Q: What does DFT-r2SCAN give for CLi$_6$Te in #187?
A: The formation enthalpy is -0.2 eV/atom.

Task: estimate the MACE-MPA-0 (machine-learned potential) result for HfS$_4$W in #187 (remark: doubtful: it includes the strain energy of another functional's geometry).
Answer: formation enthalpy -1.0 eV/atom

Task: estimate the PET-OMat-S+D3(BJ) (machine-learned potential) result for ZrSiC2 in P3m1.
Answer: formation enthalpy -0.1 eV/atom

Task: estimate the DFT-PBE result for GeLaRu$_3$Si in #191 (remark: doubtful: it includes the strain energy of another functional's geometry).
Answer: formation enthalpy -0.5 eV/atom

Task: estimate the vdW-DF-C09 result for SnZnTiTe4 in R3m (remark: doubtful: it includes the strain energy of another functional's geometry).
Answer: formation enthalpy -0.3 eV/atom

Q: What does DFT-PBEsol give for NbO$_4$Ti in #166?
A: The formation enthalpy is -2.7 eV/atom.

Q: What does DFT-PBEsol give for MgBeS4 in P21/c (remark: doubtful: it includes the strain energy of another functional's geometry)?
A: The formation enthalpy is -0.7 eV/atom.

Q: What does DFT (LDA) give for HfPtS$_2$Se$_2$ in #10?
A: The formation enthalpy is -1.0 eV/atom.

Task: estimate the DFT-PBEsol result for GeO$_8$PbSi$_2$ in #12.
Answer: formation enthalpy -1.9 eV/atom

Q: What does MS2 give for In2Al2N3P in Pm (remark: doubtful: it includes the strain energy of another functional's geometry)?
A: The formation enthalpy is -0.3 eV/atom.

Q: What does SevenNet-0 (machine-learned potential) give for HfNW in #157?
A: The formation enthalpy is -0.8 eV/atom.

Task: estimate the PET-OMAD-S (machine-learned potential) result for BeCd$_4$Se$_2$Te$_4$Zn in #156.
Answer: formation enthalpy -0.4 eV/atom

Task: estimate the PET-OMAD-S (machine-learned potential) result for InN$_8$Sc$_6$Y in #65.
Answer: formation enthalpy -1.7 eV/atom

Task: estimate the PET-OMAD-S (machine-learned potential) result for YInN2 in P3m1.
Answer: formation enthalpy -0.8 eV/atom

Q: What does DFT-PBEsol give for AlGa$_2$InSb$_4$ in #156?
A: The formation enthalpy is -0.1 eV/atom.

Task: estimate the DFT-PBEsol result for Ag$_6$Cl$_8$Zn in #225.
Answer: formation enthalpy -0.6 eV/atom

Q: What does DFT-PBE give for GeLi$_8$O$_6$ in #148 (remark: doubtful: it includes the strain energy of another functional's geometry)?
A: The formation enthalpy is -1.8 eV/atom.

Q: What does DFT-PBE give for ScCdInO4 in Imma?
A: The formation enthalpy is -2.1 eV/atom.

Task: estimate the DFT-PBEsol result for TiMoRu3Ir3 in P4mm.
Answer: formation enthalpy -0.3 eV/atom

Q: What does DFT-PBEsol give for Mg$_3$O$_4$Zn in #11 (remark: doubtful: it includes the strain energy of another functional's geometry)?
A: The formation enthalpy is -2.4 eV/atom.

Q: What does DFT (LDA) give for Br$_{12}$Cs$_4$NbTl in #166 (remark: doubtful: it includes the strain energy of another functional's geometry)?
A: The formation enthalpy is -1.5 eV/atom.

Q: What does WC give for HfSe$_8$Zr$_3$ in #115 (remark: doubtful: it includes the strain energy of another functional's geometry)?
A: The formation enthalpy is -1.1 eV/atom.

Q: What does DFT-PBEsol give for NbS$_8$TiV$_2$ in #6?
A: The formation enthalpy is -0.9 eV/atom.

Q: What does DFT-PBEsol give for Mg2ZnO3 in P-3m1?
A: The formation enthalpy is -2.3 eV/atom.